Calculated properties

We ran vdW-DF-C09 on MgTiZnGa in Pmmm, No. 47 and found that its density of states N(E) averaged over approximately EF ± 0.2 eV is 0.448 states/eV per atom, its average Fermi velocity is 4.375 10⁵ m/s, its Hill shear modulus is 64.57 GPa, its Hill Young's modulus EH is 157.9 GPa, its polycrystalline Poisson's ratio ν (Hill average) is 0.223 and its polycrystalline P-wave velocity is 5.770 km s⁻¹.
When LuFeSi in Cmcm is calculated with DFT (PBEsol), the polycrystalline Poisson's ratio ν (Hill average) is 0.263, the polycrystalline P-wave velocity is 5.011 km s⁻¹, the speed of sound (shear waves, polycrystal) is 2.841 km s⁻¹ and the ΘD (elastic) is 376.7 K.
When Ca2BiNbO6 in C2/m, No. 12 is calculated with DFT (PBEsol), the speed of sound (shear waves, polycrystal) is 3.087 km s⁻¹ and the ΘD (elastic) is 429.8 K.
We ran DFT (r2SCAN) on Cs4RbAuO2Te in P4/mmm, No. 123 (remark: doubtful) and found that its average electron effective mass is 0.93 m₀.
We ran MVS on ordered V3Ge0.5Si0.5 in Pm-3, No. 200 (at a pressure of 6 GPa) and found that its density of states N(E) averaged over approximately EF ± 0.2 eV is 1.338 states/eV per atom.
We ran PBEsol+D3(BJ) on Be2Si2P3As in Fmm2 (P1 order with 67% unlike pairs) (remark: doubtful: it includes the strain energy of another functional's geometry) and found that its energy relative to the C2 ordering is 8.608 meV/atom.
We ran DFT (PBEsol) on Fe2S3N in Cc, No. 9 and found that its magnetization M is 0.08 μ_B/atom.
We ran PET-MAD-S 1.6 (machine-learned potential) on ordered Sn0.5Ge1.5Pb3 in I-4m2, No. 119 (under biaxial strain of -3% in the (001) plane) and found that its strain energy per atom is 10.14 meV/atom and its average in-plane stress (σxx + σyy)/2 (tensile > 0) is -1.524 GPa.
We ran PET-OMat-S (machine-learned potential) on LuIrSi3 in I4mm and found that its bulk modulus B is 132 GPa.
When Co5Al4Ge in P4/mmm, No. 123 is calculated with PBEsol+SOC, the magnetization M is 0.13 μ_B/atom.
When CrBiTe2 in R-3m, No. 166 is calculated with optPBE-vdW, the density of states N(E) averaged over approximately EF ± 0.4 eV is 0.437 states/eV per atom and the largest atomic spin magnetic moment is 2.798 μB.
When Rb2TeBr2Cl2I2 in C2/m, No. 12 (uniaxial [010] strain of -4.5%) is calculated with evGW0@r2SCAN, the calculated band-gap energy is 3.49 eV.
We ran DFT (r2SCAN) on Ca2In in Pnma, No. 62 (under biaxial strain of -1% in the (001) plane) and found that its longest Ca bond length in the first coordination shell is 3.973 Å and its strain perpendicular to the (001) plane is 0.555 %.
We ran PET-OMat-S (machine-learned potential) on chalcopyrite magnesium germanium diphosphide and found that its volume per atom is 22.6 Å³ per atom.
We ran r2SCAN+rVV10 on HfNi2Al5 in I4/mmm and found that its volume per atom is 14.2 Å³ per atom.
We ran rigid-ion Morse (force field) on Ruddlesden-Popper Sr2SnO4 in I4/mmm (at 6 GPa) and found that its volume per atom is 14.3 Å³ per atom.
When BiMoN3 in Ama2, No. 40 (uniaxial [100] strain of +2%) is calculated with RS-DDH, the calculated band-gap energy is 1.18 eV.
When Ca3Ta2O3S4 in P63, No. 173 is calculated with BEEF-vdW, the density of states N(E) averaged over approximately EF ± 0.4 eV is 0.274 states/eV per atom.
We ran PET-OMat-S (machine-learned potential) on Ru8Ag in I4/mmm, No. 139 and found that its lowest zone-center optical phonon frequency (negative if imaginary) is -201.0 cm^-1.
We ran WC on HgZr2Mo in P4/mmm, No. 123 (constrained to the MgZr2Mo lattice) and found that its density of states N(E) averaged over approximately EF ± 0.2 eV is 0.840 states/eV per atom and its average Fermi velocity is 3.628 10⁵ m/s.
When L10 NiFe in P4/mmm, No. 123 is calculated with DFT (LDA), the lowest zone-center optical phonon frequency (negative if imaginary) is 213.6 cm^-1.
When CaMgZnSi2 in I-4m2 is calculated with hybrid DFT (HSE06), the bulk modulus B is 64 GPa.
When C3H5AuFN in P21/m, No. 11 is calculated with DD-RSH-CAM, the calculated minimum direct band gap is 7.120 eV.
We ran DFT (PBEsol) on β1-Cu3Al (+1.5% equibiaxial strain in (110), other strain components zero) and found that its calculated band-gap energy is 0.00 eV.